{"compound": "NbWMo4", "space_group": "Cmm2", "system": "(100) surface, 9.5 Å film", "method": "rev-vdW-DF2", "mean density of states in a window of roughly ±0.2 eV centred on E_F [states/eV per atom]": 0.832}